HSE predicts that GdInI6 (space group C2) has a calculated band gap E_g of 2.35 eV. HSE gives CsRbGeBr4 (space group I4mm) a calculated band gap E_g of 1.64 eV. r²SCAN gives OsBa2H6 (space group Fm-3m, no. 225) an effective mass of electrons of 1.20 m0. HSE gives Hg2Zn2O2(SO4)2·H2O (space group Pbcm, no. 57) a calculated min. direct gap of 4.11 eV, a calculated band gap with SOC of 3.92 eV and a calculated minimum direct band gap with spin-orbit coupling of 4.08 eV. r²SCAN gives In3Pd2RhMg3 (space group P-62m, no. 189) an average QTAIM charge of Mg of 1.57 e, an average QTAIM charge of Rh of -1.35 e, an average QTAIM charge of Pd of -1.57 e and an average QTAIM charge of In of -0.08 e. r2SCAN+rVV10 predicts that Bi5Sr8Se (space group I-4, no. 82) has a nearest-neighbour bond length d(Sr–Se) of 3.22 angstrom and a nearest-neighbour bond length d(Sr–Bi) of 3.33 angstrom. r²SCAN predicts that Ra2CaUO6 (space group C2/m) has an average Bader volume of Ra of 27.1 Å³, an average Bader volume of Ca of 11.4 Å³, an average Bader volume of U of 13.8 Å³ and an average Bader volume of O of 15.0 Å³. r²SCAN gives Nb2Si (space group Pnma, no. 62) an interband contribution to ε_2 at 0.5 eV of 63, an interband contribution to ε_2 at 0.75 eV of 50, an interband contribution to ε_2 at 1 eV of 39, an interband contribution to ε_2 at 1.25 eV of 32, an interband contribution to ε_2 at 1.5 eV of 29 and an interband contribution to ε_2 at 2 eV of 26. r2SCAN+rVV10 predicts that HgAs2 (space group P-3m1, no. 164) has a formation energy per atom of 0.04 eV/atom. r²SCAN gives Pd2Ba4O (space group I4/mmm, no. 139) a 5d-projected local density of states at the Fermi level per eV per barium atom of 0.70, a 4d-projected local density of states at the Fermi level per eV per palladium atom of 0.11 and a 2p-projected local density of states at the Fermi level per eV per oxygen atom of 0.047. r2SCAN+rVV10 predicts that C36H30I2P2Pd (space group P-1, no. 2) has an average QTAIM charge of Pd of 0.08 e, an average QTAIM charge of C of -0.14 e, an average QTAIM charge of P of 1.91 e, an average QTAIM charge of H of 0.06 e and an average QTAIM charge of I of -0.35 e. r2SCAN+rVV10 predicts that La6BiAs3P2 (space group C2/m) has a plasma energy of 0.81 eV, a root mean square (RMS) electron velocity on the Fermi surface of 3.79 ×10⁵ m/s, a ρ·λ of 299 ×10⁻¹⁶ Ω m², a ħω_p,min of 0.74 eV, a ħω_p (max) of 0.89 eV and a ρλ along the most favorable axis of 237 ×10⁻¹⁶ Ω m². r²SCAN gives RhNiCa2Ge2 (space group P-4m2, no. 115) a magnitude of C_Q(Ni) of 11.6 MHz, a frequency of the uppermost Ni NQR line of 5.80 MHz, a rhodium electric field gradient (V_zz) of -0.93 ×10²¹ V/m², an electric field gradient asymmetry η at the rhodium nucleus of 0.00, a germanium electric field gradient (V_zz) of -0.97 ×10²¹ V/m² and an electric field gradient asymmetry η at the germanium nucleus of 0.95. r²SCAN predicts that GaPd6Te (space group P4/mmm, no. 123) has a G-modulus of 43.1 GPa, a Young's modulus of 119 GPa, a Poisson's ratio of 0.38, a calculated density of 11.1 g/cm3, an incompressibility K of 159 GPa and a universal anisotropy index (5G_V/G_R + K_V/K_R − 6) of 0.24. r2SCAN+rVV10 predicts that VRa2S4 (space group P2_1/m, no. 11) has a modulus of the V atomic spin moment with SO coupling of 0.85 Bohr magnetons. r²SCAN gives PdMg3 (space group P6_3/mmc, no. 194) a bulk modulus B of 64 GPa.